| Compound | Case | Method | Remark | Result |
|---|---|---|---|---|
| pristine RuAl (110) facet | surface Ru atom (bonded to 6 Al and 4 Ru, and to Cl of the adsorbate; 0.2 Å above the adsorbate-free surface's top heavy atom; one of 4 alike) beside intact adsorbed TaCl5, coverage 1.00 × 10¹⁴ cm⁻² | r2SCAN ΔSCF on r2SCAN+rVV10 geometries | its lab check passed, but had no case like this; at best metastable, as a reacted form is lower | EB(Ru 3d5/2) − EB(substrate Ru 3d5/2) 0.27 eV; Ru 3d5/2 BE shift from the substrate line (initial-state part only) 0.38 eV; final-state contribution to the Ru 3d5/2 core-level shift relative to the substrate peak -0.11 eV |
| bilayer of WSSe (S-W-Se from the bottom) on MoSSe (Se-Mo-S from the bottom) in AbA BaB stacking | anion positions in capital letters, lowest plane first, strained to remove the lattice mismatch | DFT (LDA) | not checked against measurements | interlayer spacing d (between the facing atomic planes) 2.926 Å; potential step (top vacuum minus bottom vacuum) 22.5 mV; interlayer shear mode (SM) frequency for rigid layers 19.1 cm⁻¹; rigid-layer breathing mode frequency 33.2 cm⁻¹ |